Calculated properties

crystal & symmetry & method & formation energy referenced to the P-43m phases of Cu$_3$AsS$_4$ and Cu$_3$AsSe$_4$ [meV/atom] \\
\hline
Cu3AsSeS3 & R3m & HSE12 & 5.483 \\